DFT results

Calculations on the initial uptake of MoCl5 with no inhibitor on bare Mo(110) versus aminated monoclinic HfO2(001), with 3.8 bridging NH2 and 3.8 bridging OH per nm² (gas-phase precursor at a pressure of 10 Pa) with transition-state theory on optB88-vdW//r2SCAN+rVV10 (no better than guessing on published processes) (remark: r2SCAN+rVV10 missed its lab check on sticking probabilities; first steps on ideal surfaces, not a film's selectivity; the slab has a lower form; this approach missed its lab check on selectivity; uptake on Mo(110) may be too high) yield a log10 of the uptake rate on Mo(110) over that on nitrided HfO2 (250 °C) of 0.0, a log10 of the uptake rate on Mo(110) over that on nitrided HfO2 (400 °C) of 0.0 and a log10 of the uptake rate on Mo(110) over that on nitrided HfO2 (550 °C) of 0.0.